TcFeAl (I4mm) by DFT-r2SCAN → bulk modulus B 176 GPa
AlSiP (R3m) by DFT-r2SCAN → bulk modulus B 91 GPa
RbFe2Te3 (Cmcm) by DFT-r2SCAN → bulk modulus B 15 GPa
Sc2OSe2 (C2/m) by DFT-r2SCAN → bulk modulus B 67 GPa